## bare monoclinic ZrO2(-111), surface Zr atom (bonded to 6 O, and to Br of the adsorbate; 1.3 Å below the adsorbate-free surface's top heavy atom; one of 3 alike) beside reacted SiBr4 (split into Br3Si (on O and Zr) and Br (on Zr)), coverage 0.75 per nm²
r2SCAN+rVV10 results
remark: other products may be lower
d_min(Zr–O): 2.08 Å
largest bonded Zr–O distance: 2.23 Å
surface–adsorbate Zr–Br bond length: 2.74 Å

## an O vacancy near the interface of Hf0.5Zr0.5O2/SiO2 on Si(001), 3.6 Å into the amorphous Hf0.5Zr0.5O2 from interface 2, the first interface of SiO2 with Hf0.5Zr0.5O2, at a site bonded to 1 Hf + 3 Zr
TASK results
remark: one site in one model; the defect moves or rebonds away from this site; not converged with the cell's size; a lower structure may be missing; the same calculation in HSE06 missed its lab check
ε(+2/0) − E_VBM, Si: 0.78 eV

## RuF5* dissociating into RuF4* and F* on Ru/Si-terminated RuSi (CsCl type) (110) precovered with 16.5 Ru per square nanometre, A = 0.97 nm²
harmonic transition-state theory on RPBE//rev-vdW-DF2 results
remark: may be too fast, as any rise to the separated fragments isn't counted
reactive sticking coefficient at 300 °C (log10): 0.0

## zinc-blende BP (space group F-43m), vanadium (V, which isn't a vacancy) on B's site
r²SCAN results
Bader charge on V for defect charge state q = +1: 1.19 e
Bader charge on V for defect charge state q = 0: 1.12 e